PBEsol gives GeZr<sub>2</sub> [I4/mcm, No. 140] a bulk modulus B of 130 GPa.
PBEsol predicts that Mo<sub>2</sub>NbTi [Pm, No. 6] has a bulk modulus B of 207 GPa.
PBEsol gives HfSbTi [P4/nmm, No. 129] a bulk modulus B of 132 GPa.
SevenNet-l3i5 (machine-learned potential) gives O<sub>2</sub>Sc<sub>6</sub>Se<sub>3</sub>Te [C2/m, No. 12] a bulk modulus B of 105 GPa.
PBEsol predicts that AuCuPtTi [I-4m2, No. 119] has a bulk modulus B of 204 GPa.
PBEsol gives CGe<sub>3</sub>Si<sub>2</sub> [I-4m2, No. 119] a bulk modulus B of 98 GPa.
MACE-MPA-0 (machine-learned potential) gives Cd3In2GaSb3S3 [Cm] a bulk modulus B of 44 GPa.
PET-OMAD-S (machine-learned potential) predicts that Al<sub>7</sub>Ir [Cmmm, No. 65] has a bulk modulus B of 113 GPa.
SOGGA predicts that Hg3CdSeTe3 [Pmm2] has a bulk modulus B of 45 GPa.
PBEsol predicts that AlBa<sub>2</sub> [I4/mmm, No. 139] has a bulk modulus B of 15 GPa.
PBEsol gives AuP<sub>3</sub>Si<sub>2</sub> [Imm2, No. 44] a bulk modulus B of 103 GPa.
WC predicts that S<sub>8</sub>Ti<sub>3</sub>Zr [R-3m, No. 166] has a bulk modulus B of 51 GPa.
PET-OMAD-S (machine-learned potential) gives GePtZr [P6<sub>3</sub>mc, No. 186] a bulk modulus B of 148 GPa.
MACE-MPA-0 (machine-learned potential) predicts that Pb<sub>7</sub>STe<sub>6</sub> [R-3m, No. 166] has a bulk modulus B of 39 GPa.
PBEsol predicts that Cs2TlInBr4 [P2/m] has a bulk modulus B of 17 GPa.
PBEsol predicts that Hg<sub>3</sub>S<sub>5</sub>SeZn<sub>3</sub> [P3m1, No. 156] has a bulk modulus B of 65 GPa.
PBEsol predicts that CPbSi<sub>6</sub> [P3m1, No. 156] has a bulk modulus B of 58 GPa.
PET-MAD-S 1.6 (machine-learned potential) predicts that CaF<sub>6</sub>LiSc [P3, No. 143] has a bulk modulus B of 95 GPa.
PET-OMat-S (machine-learned potential) gives As<sub>2</sub>Ca<sub>2</sub>CsRb [P4mm, No. 99] a bulk modulus B of 20 GPa.
PBEsol predicts that Nb<sub>3</sub>W<sub>5</sub> [Im-3m, No. 229] has a bulk modulus B of 270 GPa.
PBEsol predicts that AgAl<sub>2</sub>NaS<sub>4</sub> [I-4, No. 82] has a bulk modulus B of 57 GPa.
PBEsol gives SSc<sub>6</sub>Se<sub>5</sub> [P-62m, No. 189] a bulk modulus B of 93 GPa.
PET-OMat-S+D3(BJ) (machine-learned potential) predicts that Ag<sub>2</sub>GeS<sub>3</sub>SeSr [P1, No. 1] has a bulk modulus B of 48 GPa.
PET-MAD-S 1.6 (machine-learned potential) gives HgSe<sub>4</sub>TeZn<sub>4</sub> [Imm2, No. 44] a bulk modulus B of 55 GPa.
Stillinger-Weber (force field) predicts that CdHgZn2S4 [Cm] has a bulk modulus B of 78 GPa.
HSE06 predicts that Mg2Cu3In [Cmmm] has a bulk modulus B of 76 GPa.
SevenNet-0 (machine-learned potential) predicts that Cu<sub>3</sub>Ir<sub>4</sub> [R3, No. 146] has a bulk modulus B of 221 GPa.
PET-OMat-S (machine-learned potential) predicts that PtRh<sub>2</sub>V [Ama2, No. 40] has a bulk modulus B of 241 GPa.
PET-OMat-S (machine-learned potential) gives As<sub>5</sub>BGa<sub>3</sub>In [R3m, No. 160] a bulk modulus B of 62 GPa.
optPBE-vdW gives InNiScZn [F-43m, No. 216] a bulk modulus B of 93 GPa.
PET-OMat-S (machine-learned potential) gives In<sub>4</sub>LiPd<sub>2</sub>Sr [Immm, No. 71] a bulk modulus B of 53 GPa.
HSE06 predicts that BaPt4Mg [F-43m] has a bulk modulus B of 134 GPa.